Crystal, Space group, System, Method, Result
Ru2MoNb3, "Cmmm, orthorhombic", +0.75% biaxial strain in the (001) plane, PBEsol, D(E) averaged from about 0.2 eV below to about 0.2 eV above E_F 0.762 states/eV per atom; strain-induced change in total energy 2.055 meV atom⁻¹; mean in-plane stress σ_∥ (positive = tensile) 2.773 GPa
palladium diantimonide, "Pnnm, orthorhombic", -, revTPSS, D(E) averaged from about 0.2 eV below to about 0.2 eV above E_F 0.381 states/eV per atom
ordered AuBr1.5Cl0.5, "Pm, monoclinic", -, rVV10, D(E) averaged from about 0.2 eV below to about 0.2 eV above E_F 0.716 states/eV per atom
In2AuAlSb2P2, P1, on the lattice of In2GaAlSb2P2, MS1, D(E) averaged from about 0.2 eV below to about 0.2 eV above E_F 0.565 states/eV per atom